Relaxed structures from a DFT study of a Si dangling bond (backed by two Ge and one O) near the interface of HfO2/SiO2 on Si0.75Ge0.25(001) strained to Si

They can include metastable forms and reference structures, such as a clean host or a free molecule. Learned potentials proposed many of the starting structures, and made any amorphous part.

A reaction's end (FGe22H4Hf33O130Si100, net moment 1 μB), relaxed in r2SCAN:
290
Lattice="10.8885 0 0 0 10.8885 0 1.0626 -0.3853 38.1647" pbc="T T T"
O 2.826 2.788 0.094
O 8.302 8.155 0.139
Si 4.046 3.872 0.223
Si 9.476 9.284 0.197
Si 1.561 1.792 0.342
Si 2.037 7.076 0.279
Si 7.168 7.026 0.396
Si 7.509 1.811 0.482
Si 9.125 3.602 0.477
Ge 2.836 0.068 1.515
Si 0.265 8.151 1.476
Si 8.52 0.062 1.639
Si 5.684 2.783 1.599
Si 3.089 5.527 1.64
Ge 8.284 5.418 1.739
Ge 5.551 8.209 1.655
Ge 10.93 2.804 1.785
Si 4.316 1.367 2.915
Si 9.822 6.804 2.943
Si 1.546 9.519 2.947
Ge 1.571 4.232 2.995
Ge 7.023 9.612 2.963
Si 6.918 4.094 3.137
Si 4.352 6.805 3.127
Si 9.77 1.304 3.177
Ge 2.944 2.732 4.339
Si 5.628 0.044 4.373
Si 8.348 2.717 4.434
Si 0.205 5.519 4.433
Si 2.92 8.199 4.371
Ge 8.426 8.165 4.35
Si 0.28 -0.04 4.451
Si 5.659 5.464 4.53
Si 1.599 1.372 5.794
Si 6.978 1.374 5.76
Si 4.262 4.096 5.787
Si 9.739 4.104 5.777
Si 7.053 6.836 5.82
Si 1.567 6.863 5.758
Si 9.762 9.532 5.771
Si 4.293 9.554 5.764
Ge 8.366 0.009 7.134
Si 2.973 0.048 7.163
Si 0.217 2.737 7.153
Ge 5.615 2.717 7.155
Ge 2.908 5.482 7.157
Si 8.417 5.478 7.174
Si 5.665 8.2 7.162
Ge 11.077 8.156 7.178
Si 9.744 1.377 8.524
Si 1.547 4.108 8.548
Ge 7.004 4.125 8.543
Si 4.322 6.822 8.54
Ge 1.578 9.575 8.546
Si 4.296 1.371 8.593
Si 9.729 6.805 8.602
Si 7.017 9.539 8.56
Si 5.696 0.028 9.936
Si 11.042 0.008 9.913
Si 2.951 2.796 9.904
Si 5.635 5.473 9.946
Si 8.364 8.187 9.947
Ge 8.364 2.704 9.951
Si 11.1 5.449 9.951
Ge 2.969 8.177 9.956
Si 1.556 1.401 11.139
Si 9.706 4.116 11.289
Si 1.566 6.808 11.328
Si 6.988 6.832 11.293
Si 4.379 9.562 11.293
Si 7.005 1.345 11.398
Si 4.312 4.117 11.36
Si 9.699 9.547 11.355
Ge 2.961 0.107 12.512
Ge 11.058 2.661 12.554
Si 2.978 5.534 12.709
Ge 8.335 5.476 12.699
Si 11.098 8.181 12.684
Si 8.338 -0.023 12.803
Si 5.663 2.732 12.765
Ge 5.684 8.19 12.756
Ge 1.565 4.074 13.894
Si 1.647 9.595 13.879
Si 4.289 1.331 14.082
Si 9.769 1.319 14.073
Si 9.745 6.849 14.084
Si 6.985 4.101 14.166
Si 4.237 6.909 14.193
Ge 7.036 9.524 14.357
Si 2.641 2.5 15.24
Si 10.918 5.211 15.243
Si 0.545 0.173 15.305
Si 8.71 2.967 15.33
Si 3.257 8.768 15.361
Si 5.054 10.417 15.408
Si 5.839 5.755 15.456
Si 8.253 7.831 15.634
O 1.57 1.371 15.748
O 9.816 4.1 15.808
O 7.063 6.747 15.893
H 0.797 5.822 16.349
O 3.066 3.298 16.587
O 8.171 2.191 16.666
O 11.184 10.239 16.71
H 5.292 -0.039 16.816
O 2.469 8.643 16.829
O 5.116 5.403 16.876
O 8.898 8.07 17.131
Si 1.27 9.357 17.685
Si 2.591 3.374 18.132
O 6.469 3.541 18.058
Si 7.855 2.709 18.168
O 1.065 3.968 18.239
O 10.03 5.901 18.168
Si 5.311 4.647 18.283
Si 9.784 7.491 18.37
O 11.216 8.244 18.387
O 9.223 3.459 18.66
O 2.681 1.897 18.755
O 3.823 4.217 18.801
Si 10.5 4.481 18.816
O 1.957 10.26 18.84
O 7.45 1.489 19.123
O 5.947 5.572 19.453
Si 2.06 0.749 19.69
O 9 7.731 19.799
O 11.445 1.267 20.052
O 6.658 10.064 20.145
Si 7.524 0.539 20.416
O 10.725 4.725 20.387
O 9.119 0.247 20.608
O 2.92 0.559 21.04
Si 6.383 5.181 20.967
Si 10.383 1.023 21.22
O 7.826 4.522 21.238
Si 9.191 7.983 21.394
Hf 5.992 8.791 21.476
O 5.278 4.148 21.595
O 6.379 6.652 21.673
O 7.064 1.207 21.805
O 3.244 5.746 21.825
O 10.361 8.945 21.752
Hf 9.711 4.454 21.994
O 4.141 8.219 22.043
O 10.024 2.407 22.064
O 9.316 6.571 22.244
O 7.85 8.563 22.22
O 2.847 3.129 22.326
O 1.542 7.685 22.314
Si 3.883 4.354 22.352
O 11.039 0.271 22.5
Si 3.007 7.173 22.532
O 5.384 10.268 22.738
Hf 3.141 1.022 22.95
O 11.286 4.803 23.308
Hf 0.687 9.223 23.289
Hf 7.575 6.626 23.497
O 2.579 9.943 23.453
Hf 6.571 0.84 23.695
O 4.895 1.947 23.745
O 1.584 1.802 23.896
O 3.833 4.588 24.01
O 6.463 4.997 23.981
Hf 10.428 1.528 24.121
O 8.853 4.852 24.112
O 8.401 1.97 24.167
O 3.34 7.195 24.208
O 5.873 7.604 24.203
Hf 1.84 3.816 24.335
Hf 4.432 9.183 24.29
O 11.455 7.816 24.823
Hf 10.422 6.02 24.896
O 10.628 10.589 24.896
O 8.723 7.44 24.951
Hf 5.032 5.911 25.145
O 6.214 10.136 25.051
O 3.71 0.323 25.22
Hf 7.495 3.594 25.174
O 10.992 3.061 25.42
O 1.372 5.467 25.629
O 6.573 1.659 25.706
Hf 4.534 2.185 25.883
O 2.71 2.998 26.06
O 5.58 3.999 26.091
Hf 2.149 7.304 26.171
O 3.708 8.759 26.192
O 6.691 6.259 26.485
O 3.751 6.009 26.669
O 8.595 9.754 26.684
O 9.781 5.98 26.77
Hf 6.812 -0.259 26.917
Hf 8.29 7.572 26.946
O 1.448 0.761 27.01
O 1.273 9.106 27.03
Hf 10.514 10.406 26.951
O 7.987 3.743 27.067
Hf 3.012 10.46 27.067
O 9.915 1.438 27.193
Hf 0.93 2.7 27.318
O 4.684 0.876 27.514
O 6.484 8.804 27.719
Hf 6.501 4.901 28.053
O 1.937 6.889 28.231
O 9.965 7.93 28.181
O 7.258 1.117 28.352
O 10.381 3.898 28.361
Hf 8.868 2.48 28.539
O 2.232 3.775 28.479
O 4.896 3.654 28.615
Hf 3.371 5.456 28.653
O 8.015 6.157 28.709
Hf 9.947 5.839 28.911
O 5.214 6.375 29.008
O 2.764 9.706 29.029
O 10.612 10.319 29.034
Hf 0.826 8.497 29.137
Hf 5.588 1.862 29.366
O 0.914 1.851 29.507
O 7.289 3.453 29.563
Hf 5.751 8.317 29.55
O 5.398 10.472 29.825
O 3.717 1.492 30.056
O 11.06 6.922 30.273
O 9.269 1.866 30.433
Hf 2.346 2.954 30.36
O 2.893 5.097 30.539
O 7.37 8.189 30.525
Hf 10.891 0.474 30.745
Hf 3.593 10.349 30.686
O 9.527 4.654 30.89
O 0.912 9.345 31.045
O 4.391 8.457 31.052
O 5.84 2.485 31.398
Hf 7.918 3.227 31.554
O 1.935 0.838 31.765
O 1.042 3.672 31.81
Si 10.564 4.49 32.109
Si 7.697 8.388 32.094
O 3.491 3.363 32.228
O 7.06 4.913 32.228
Hf 11.152 7.852 32.298
O 9.869 0.073 32.433
O 2.38 7.196 32.421
O 9.159 7.827 32.361
O 7.449 9.935 32.467
Hf 2.504 5.168 32.617
Si 4.819 2.58 32.672
O 7.796 1.688 32.786
O 11.221 5.798 32.779
O 6.484 7.575 32.909
O 3.192 9.818 32.865
O 4.246 1.097 33.041
Si 8.396 0.227 33.077
O 4.708 5.925 33.093
Hf 4.039 7.938 33.124
Si 2.732 0.457 33.16
O 9.734 3.577 33.206
Si 6.357 5.922 33.241
O 5.428 3.297 34.005
O 11.192 8.702 34.089
O 1.901 0.773 34.47
O 2.416 5.158 34.58
O 8.252 0.045 34.701
O 7.167 5.827 34.656
Si 9.959 3.424 34.868
O 3.406 7.564 34.976
O 11.487 2.882 35.199
O 8.771 2.492 35.409
O 9.615 4.901 35.414
O 9.248 7.457 35.394
O 3.471 2.527 35.486
Si 5.098 2.774 35.532
Si 10.75 8.12 35.519
Si 1.934 1.958 35.587
Si 8.471 6.051 35.61
Si 2.422 6.41 35.599
Si 7.793 1.222 35.709
O 6.182 1.546 35.671
O 11.807 6.952 35.886
F 3.934 10.089 36.575
O 5.437 3.775 36.779
O 10.808 9.199 36.764
O 1.807 1.316 37.067
O 2.842 5.847 37.071
O 7.858 5.987 37.114
O 8.125 0.758 37.213
H 10.714 3.65 37.334
H 6.111 9.382 37.337
Si 4.709 9.374 37.797
O 4.111 7.877 37.939

A reaction's end (FGe22H4Hf33O130Si100, net moment 1 μB), relaxed in r2SCAN:
290
Lattice="10.8885 0 0 0 10.8885 0 1.0626 -0.3853 38.1647" pbc="T T T"
O 2.813 2.747 0.098
Si 4.025 3.838 0.225
O 8.281 8.112 0.154
Si 9.447 9.245 0.23
Si 1.56 1.733 0.321
Si 1.938 7.012 0.345
Si 4.022 9.346 0.266
Si 7.175 6.954 0.413
Si 7.484 1.785 0.481
Si 9.117 3.557 0.493
Ge 2.779 0.027 1.534
Si 0.208 8.121 1.541
Si 8.483 0.035 1.645
Si 5.653 2.747 1.606
Ge 5.545 8.144 1.633
Ge 8.273 5.366 1.746
Si 3.058 5.479 1.66
Ge 10.927 2.733 1.768
Si 4.267 1.344 2.928
Ge 1.527 4.187 3.004
Si 9.772 6.761 2.984
Si 1.49 9.501 2.994
Ge 6.979 9.595 2.965
Si 6.885 4.064 3.142
Si 4.308 6.778 3.138
Si 9.738 1.274 3.183
Si 5.582 0.021 4.377
Ge 2.907 2.708 4.354
Si 8.319 2.693 4.436
Si 0.176 5.484 4.448
Ge 8.364 8.143 4.353
Si 2.888 8.181 4.386
Si 5.628 5.443 4.531
Si 0.226 10.829 4.485
Si 6.947 1.347 5.759
Si 1.564 1.351 5.812
Si 4.229 4.077 5.792
Si 9.708 4.075 5.79
Si 1.539 6.834 5.767
Si 7.015 6.811 5.835
Si 4.261 9.532 5.78
Si 9.707 9.5 5.782
Ge 8.328 -0.013 7.146
Si 2.942 0.027 7.175
Ge 5.587 2.697 7.154
Si 11.074 2.716 7.168
Ge 2.882 5.461 7.169
Si 8.387 5.457 7.181
Ge 11.041 8.132 7.178
Si 5.633 8.178 7.176
Si 9.712 1.355 8.533
Ge 6.974 4.104 8.547
Ge 1.544 9.552 8.548
Si 4.269 1.355 8.598
Si 1.519 4.09 8.559
Si 4.292 6.803 8.552
Si 9.7 6.784 8.61
Si 6.984 9.52 8.573
Si 5.668 0.015 9.944
Si 11.014 -0.011 9.918
Si 2.926 2.781 9.911
Ge 8.336 2.688 9.956
Si 11.074 5.435 9.96
Si 5.611 5.456 9.952
Ge 2.939 8.162 9.961
Si 8.339 8.171 9.954
Si 1.531 1.383 11.141
Si 9.679 4.101 11.295
Si 1.541 6.795 11.336
Si 6.963 6.816 11.298
Si 4.35 9.549 11.297
Si 6.981 1.332 11.405
Si 4.289 4.102 11.366
Si 9.675 9.533 11.362
Ge 2.937 0.096 12.519
Ge 11.037 2.648 12.555
Si 2.958 5.525 12.713
Ge 8.313 5.464 12.705
Si 11.078 8.172 12.691
Si 8.318 -0.034 12.808
Si 5.642 2.722 12.771
Ge 5.661 8.18 12.759
Ge 1.544 4.062 13.892
Si 1.625 9.587 13.889
Si 4.268 1.321 14.085
Si 9.75 1.309 14.077
Si 9.726 6.84 14.086
Si 6.964 4.092 14.174
Si 4.217 6.901 14.199
Ge 7.016 9.513 14.359
Si 2.626 2.498 15.241
Si 10.903 5.205 15.24
Si 0.529 0.171 15.314
Si 8.695 2.961 15.331
Si 3.24 8.761 15.366
Si 5.036 10.409 15.41
Si 5.823 5.751 15.461
Si 8.24 7.826 15.637
O 1.553 1.372 15.753
O 9.801 4.096 15.805
O 7.051 6.741 15.894
H 0.786 5.816 16.343
O 3.059 3.307 16.58
O 8.167 2.188 16.671
O 11.173 10.242 16.721
H 5.275 -0.047 16.817
O 2.459 8.646 16.838
O 5.101 5.412 16.883
O 8.888 8.069 17.131
Si 1.262 9.362 17.695
Si 2.592 3.378 18.128
O 6.479 3.563 18.051
Si 7.858 2.72 18.169
O 1.068 3.975 18.239
O 10.025 5.906 18.166
Si 5.312 4.657 18.289
Si 9.777 7.494 18.372
O 11.209 8.246 18.391
O 2.684 1.895 18.738
O 9.23 3.463 18.659
O 3.827 4.213 18.803
Si 10.503 4.489 18.817
O 1.949 10.265 18.849
O 7.443 1.506 19.124
O 5.946 5.585 19.456
Si 2.063 0.761 19.689
O 8.998 7.742 19.8
O 0.565 1.293 20.05
O 6.673 10.079 20.145
Si 7.534 0.556 20.415
O 10.732 4.741 20.386
O 9.131 0.273 20.601
O 2.927 0.58 21.036
Si 6.394 5.202 20.97
Si 10.392 1.049 21.219
O 7.839 4.544 21.235
Si 9.202 8.005 21.393
Hf 6.006 8.812 21.48
O 5.293 4.169 21.602
O 6.394 6.675 21.672
O 10.376 8.968 21.74
O 7.078 1.23 21.802
O 3.26 5.769 21.828
Hf 9.722 4.479 21.998
O 4.153 8.243 22.038
O 10.035 2.433 22.063
O 9.33 6.595 22.245
O 7.866 8.588 22.224
O 2.859 3.154 22.326
O 1.556 7.708 22.313
Si 3.897 4.376 22.357
O 11.051 0.297 22.497
Si 3.021 7.198 22.532
O 5.396 10.295 22.734
Hf 3.152 1.047 22.947
O 11.3 4.829 23.307
Hf 0.699 9.248 23.284
O 2.59 9.967 23.449
Hf 7.591 6.655 23.501
Hf 6.585 0.869 23.691
O 4.907 1.975 23.735
O 1.6 1.828 23.898
O 3.849 4.611 24.015
O 6.478 5.025 23.984
Hf 10.443 1.559 24.123
O 8.868 4.88 24.115
O 8.416 2 24.165
O 3.357 7.222 24.206
O 5.887 7.633 24.2
Hf 1.851 3.845 24.339
Hf 4.446 9.211 24.287
O 11.468 7.845 24.82
Hf 10.439 6.048 24.9
O 10.642 10.619 24.888
O 8.739 7.467 24.953
O 6.234 10.167 25.044
Hf 5.047 5.94 25.149
O 3.726 0.351 25.21
Hf 7.508 3.624 25.175
O 11.009 3.094 25.421
O 1.392 5.499 25.626
O 6.586 1.692 25.699
Hf 4.546 2.221 25.869
O 2.724 3.033 26.068
O 5.592 4.028 26.097
Hf 2.165 7.338 26.17
O 3.724 8.792 26.186
O 6.708 6.293 26.489
O 3.773 6.047 26.674
O 8.62 9.781 26.684
O 9.805 6.018 26.776
Hf 6.842 -0.222 26.905
Hf 10.537 10.449 26.944
O 1.468 0.799 27.005
Hf 8.316 7.597 26.95
O 1.289 9.143 27.023
O 7.999 3.782 27.066
Hf 3.032 10.495 27.06
O 9.928 1.478 27.18
Hf 0.954 2.741 27.331
O 4.69 0.927 27.505
O 6.495 8.846 27.702
Hf 6.519 4.945 28.064
O 1.956 6.931 28.221
O 9.98 7.954 28.201
O 7.271 1.158 28.339
O 10.393 3.94 28.363
Hf 8.882 2.521 28.525
O 2.244 3.838 28.491
O 4.908 3.72 28.642
Hf 3.397 5.51 28.662
O 8.038 6.183 28.715
Hf 9.975 5.877 28.934
O 5.24 6.442 29.021
O 2.803 9.719 29.021
O 10.629 10.359 29.016
Hf 0.842 8.533 29.134
Hf 5.604 1.903 29.358
O 0.93 1.904 29.481
Hf 5.805 8.383 29.543
O 7.305 3.482 29.563
O 5.417 10.524 29.806
O 3.723 1.539 30.041
O 11.121 6.953 30.28
O 9.284 1.896 30.421
Hf 2.352 3.01 30.369
O 7.467 8.276 30.445
O 2.896 5.191 30.551
Hf 10.901 0.52 30.728
Hf 3.602 10.417 30.667
O 9.544 4.696 30.909
O 0.928 9.401 31.023
O 4.488 8.539 31.107
O 5.867 2.468 31.394
Hf 7.945 3.231 31.553
O 1.906 0.954 31.733
O 1.072 3.735 31.815
Si 7.79 8.402 32.029
Si 10.593 4.542 32.124
O 3.547 3.447 32.195
O 7.026 4.87 32.242
O 9.246 7.851 32.314
Hf 11.248 7.911 32.319
O 9.916 0.111 32.436
O 7.517 9.935 32.439
Hf 2.558 5.276 32.616
O 2.425 7.282 32.568
Si 4.827 2.598 32.652
O 3.065 9.856 32.743
O 7.831 1.697 32.785
O 11.256 5.851 32.787
O 6.583 7.528 32.768
O 4.21 1.123 32.994
Si 8.434 0.234 33.071
Si 2.693 0.492 33.109
Hf 4.229 8.1 33.106
O 9.762 3.608 33.211
Si 6.378 5.937 33.227
O 4.722 6.021 33.175
O 5.421 3.29 34.006
O 11.186 8.703 34.146
O 1.884 0.779 34.443
F 5.088 9.18 34.46
O 2.37 5.1 34.6
O 8.283 0.051 34.694
O 7.152 5.839 34.656
Si 9.953 3.431 34.872
O 11.476 2.878 35.23
O 3.283 7.479 35.176
O 8.761 2.501 35.407
O 9.6 4.908 35.421
O 9.179 7.477 35.409
O 3.465 2.509 35.487
Si 5.094 2.76 35.526
Si 10.687 8.104 35.542
Si 1.925 1.945 35.575
Si 8.444 6.047 35.618
Si 7.794 1.215 35.697
O 6.183 1.543 35.67
Si 2.244 6.251 35.688
O 11.665 6.859 35.917
H 3.715 7.951 35.906
O 5.409 3.761 36.785
O 10.803 9.16 36.802
O 1.826 1.246 37.038
O 7.835 5.951 37.123
O 8.124 0.748 37.203
O 2.678 5.746 37.166
H 10.68 3.619 37.345
O 3.956 7.85 37.905

A reaction's end (FGe22H4Hf33O130Si100, net moment 1 μB), relaxed in r2SCAN:
290
Lattice="10.8885 0 0 0 10.8885 0 1.0626 -0.3853 38.1647" pbc="T T T"
O 2.852 2.749 0.072
O 8.308 8.144 0.133
Si 4.027 3.886 0.206
Si 9.463 9.289 0.204
Si 1.557 1.789 0.31
Si 1.973 7.026 0.293
Si 4.009 9.364 0.305
Si 7.199 6.995 0.406
Si 7.538 1.865 0.456
Si 9.182 3.62 0.462
Ge 2.693 0.034 1.485
Si 0.237 8.141 1.5
H 5.469 0.125 1.615
Si 8.499 0.079 1.635
Si 5.72 2.871 1.554
Ge 8.308 5.402 1.741
Si 3.05 5.497 1.65
Ge 5.59 8.198 1.652
Ge 0.068 2.793 1.781
Si 4.611 1.041 2.52
Ge 1.61 4.163 3.024
Si 9.848 6.754 2.959
Si 1.491 9.517 2.989
Ge 7.068 9.578 2.995
Si 6.92 4.11 3.147
Si 4.336 6.799 3.107
Si 9.773 1.3 3.17
Ge 3.016 2.643 4.323
Si 5.646 0.014 4.403
Si 8.347 2.712 4.425
Ge 8.454 8.121 4.372
Si 2.916 8.198 4.367
Si 0.252 -0.038 4.487
Si 0.237 5.467 4.456
Si 5.646 5.474 4.527
Si 1.613 1.367 5.799
Si 6.983 1.37 5.765
Si 4.255 4.076 5.771
Si 9.739 4.08 5.788
Si 1.58 6.848 5.76
Si 7.051 6.82 5.832
Si 4.287 9.542 5.777
Si 9.754 9.514 5.792
Ge 8.36 -0.004 7.149
Si 2.966 0.035 7.177
Si 0.219 2.72 7.166
Ge 5.618 2.722 7.157
Ge 2.915 5.47 7.167
Si 8.415 5.461 7.182
Ge 11.084 8.143 7.187
Si 5.666 8.189 7.172
Si 9.747 1.359 8.534
Si 4.3 1.364 8.591
Si 1.549 4.096 8.553
Ge 7.011 4.109 8.556
Si 4.33 6.808 8.551
Si 9.732 6.79 8.605
Si 7.012 9.529 8.572
Ge 1.584 9.556 8.559
Si 5.695 0.022 9.944
Si 11.045 -0.009 9.923
Si 2.954 2.784 9.909
Ge 8.367 2.687 9.963
Si 11.101 5.439 9.959
Si 5.642 5.46 9.957
Ge 2.975 8.162 9.969
Si 8.367 8.175 9.952
Si 1.559 1.388 11.143
Si 9.708 4.103 11.296
Si 1.568 6.796 11.337
Si 6.993 6.822 11.3
Si 4.381 9.553 11.3
Si 7.007 1.333 11.409
Si 4.315 4.104 11.367
Si 9.701 9.534 11.364
Ge 2.963 0.097 12.521
Ge 11.062 2.65 12.559
Si 2.981 5.523 12.715
Ge 8.339 5.464 12.707
Si 11.101 8.169 12.693
Si 8.341 -0.035 12.811
Si 5.665 2.722 12.774
Ge 5.689 8.183 12.762
Ge 1.567 4.063 13.899
Si 1.648 9.586 13.888
Si 4.291 1.322 14.09
Si 9.771 1.31 14.078
Si 9.748 6.838 14.092
Si 6.987 4.092 14.175
Si 4.239 6.903 14.196
Ge 7.038 9.514 14.364
Si 2.642 2.492 15.245
Si 10.923 5.202 15.249
Si 0.547 0.165 15.313
Si 8.713 2.958 15.336
Si 3.259 8.76 15.368
Si 5.057 10.408 15.416
Si 5.839 5.749 15.46
Si 8.254 7.822 15.638
O 1.571 1.364 15.756
O 9.821 4.09 15.814
O 7.065 6.739 15.9
H 0.804 5.81 16.354
O 3.067 3.295 16.59
O 8.176 2.182 16.672
O 11.185 10.232 16.717
H 5.295 -0.049 16.824
O 2.474 8.639 16.838
O 5.106 5.404 16.876
O 8.9 8.068 17.132
Si 1.272 9.35 17.692
O 6.477 3.552 18.046
Si 2.592 3.369 18.135
Si 7.856 2.71 18.169
O 1.067 3.964 18.244
O 10.028 5.896 18.166
Si 5.311 4.648 18.282
Si 9.784 7.485 18.372
O 11.219 8.233 18.389
O 9.226 3.454 18.664
O 2.682 1.89 18.753
O 3.826 4.209 18.804
Si 10.501 4.478 18.818
O 1.952 10.254 18.849
O 7.435 1.498 19.129
O 5.944 5.574 19.451
Si 2.059 0.748 19.693
O 8.998 7.728 19.798
O 11.445 1.272 20.053
O 6.655 10.067 20.144
Si 7.52 0.543 20.416
O 10.724 4.73 20.388
O 9.117 0.254 20.598
O 2.919 0.561 21.043
Si 6.378 5.186 20.966
Si 10.378 1.029 21.217
O 7.822 4.528 21.238
Si 9.188 7.986 21.391
Hf 5.988 8.797 21.476
O 5.274 4.154 21.594
O 6.374 6.658 21.671
O 10.358 8.951 21.745
O 7.065 1.207 21.809
O 3.239 5.751 21.822
Hf 9.706 4.459 21.993
O 4.135 8.225 22.037
O 10.018 2.413 22.061
O 9.314 6.577 22.245
O 7.847 8.568 22.217
O 2.842 3.134 22.325
Si 3.877 4.359 22.35
O 1.537 7.69 22.311
O 11.031 0.276 22.499
Si 3.001 7.179 22.528
O 5.38 10.273 22.738
Hf 3.137 1.028 22.953
O 11.281 4.81 23.306
Hf 0.681 9.229 23.286
Hf 7.57 6.633 23.495
O 2.573 9.948 23.452
Hf 6.567 0.844 23.698
O 4.892 1.954 23.744
O 1.577 1.809 23.894
O 3.827 4.595 24.008
O 6.457 5.004 23.977
Hf 10.422 1.534 24.119
O 8.847 4.859 24.111
O 8.396 1.977 24.166
O 3.335 7.202 24.204
O 5.867 7.613 24.198
Hf 1.833 3.823 24.333
Hf 4.425 9.189 24.287
O 11.449 7.823 24.82
Hf 10.417 6.028 24.893
O 8.717 7.45 24.947
O 10.621 10.595 24.894
Hf 5.026 5.919 25.14
O 6.205 10.143 25.054
O 3.701 0.333 25.216
Hf 7.489 3.602 25.17
O 10.985 3.068 25.416
O 1.366 5.475 25.626
O 6.568 1.667 25.707
Hf 4.529 2.194 25.881
O 2.704 3.005 26.058
O 5.574 4.007 26.086
Hf 2.142 7.312 26.169
O 3.701 8.768 26.189
O 6.684 6.268 26.479
O 3.746 6.019 26.665
O 8.586 9.765 26.681
O 9.775 5.99 26.766
Hf 6.802 -0.251 26.92
Hf 8.282 7.582 26.942
Hf 10.505 10.413 26.948
O 1.44 0.769 27.006
O 1.266 9.114 27.027
O 7.981 3.753 27.062
Hf 3.004 10.468 27.063
O 9.907 1.447 27.19
Hf 0.923 2.709 27.314
O 4.676 0.883 27.51
O 6.479 8.81 27.719
Hf 6.493 4.911 28.047
O 1.928 6.897 28.227
O 9.958 7.942 28.176
O 7.25 1.127 28.351
O 10.375 3.909 28.356
Hf 8.861 2.491 28.534
O 2.224 3.784 28.475
O 4.887 3.662 28.606
Hf 3.363 5.464 28.648
O 8.007 6.169 28.702
Hf 9.94 5.85 28.907
O 5.207 6.381 29.005
O 2.756 9.713 29.025
O 10.603 10.328 29.031
Hf 0.818 8.507 29.135
Hf 5.58 1.875 29.36
O 0.906 1.861 29.5
O 7.281 3.466 29.557
Hf 5.745 8.321 29.55
O 5.392 10.477 29.817
O 3.711 1.501 30.051
O 11.052 6.934 30.27
O 9.262 1.881 30.429
Hf 2.337 2.962 30.354
O 2.888 5.108 30.534
O 7.361 8.19 30.527
Hf 10.88 0.486 30.741
Hf 3.59 10.354 30.68
O 9.515 4.671 30.878
O 0.901 9.358 31.044
O 4.386 8.465 31.055
O 5.828 2.506 31.389
Hf 7.907 3.243 31.549
O 1.926 0.852 31.754
O 1.029 3.687 31.798
Si 10.552 4.506 32.097
Si 7.688 8.397 32.096
O 3.475 3.373 32.226
O 7.052 4.928 32.228
Hf 11.142 7.868 32.299
O 9.858 0.089 32.43
O 2.37 7.21 32.42
O 9.15 7.838 32.362
O 7.44 9.947 32.459
Hf 2.489 5.181 32.609
Si 4.808 2.596 32.664
O 7.78 1.7 32.772
O 11.21 5.811 32.771
O 6.477 7.587 32.915
O 3.185 9.832 32.862
O 4.24 1.11 33.032
Si 8.383 0.242 33.071
Si 2.725 0.472 33.144
O 4.698 5.94 33.097
Hf 4.027 7.947 33.133
O 9.72 3.592 33.19
Si 6.348 5.934 33.245
O 5.419 3.316 33.994
O 11.173 8.719 34.092
O 1.896 0.785 34.456
O 2.401 5.172 34.571
O 8.235 0.064 34.694
O 7.153 5.834 34.662
Si 9.943 3.439 34.852
O 3.377 7.58 34.982
O 11.473 2.894 35.182
O 8.753 2.513 35.388
O 9.609 4.917 35.401
O 9.226 7.473 35.399
O 3.459 2.546 35.467
Si 5.087 2.8 35.522
Si 10.729 8.133 35.52
Si 1.922 1.979 35.563
Si 8.46 6.06 35.612
Si 2.396 6.417 35.598
Si 7.78 1.239 35.705
O 6.171 1.577 35.673
O 11.78 6.958 35.877
O 5.403 3.812 36.764
O 10.802 9.207 36.771
O 1.81 1.311 37.034
O 2.784 5.826 37.069
O 7.861 5.974 37.121
O 8.145 0.791 37.203
F 5.76 9.583 37.16
H 10.792 3.711 37.341
O 4.064 7.814 37.96
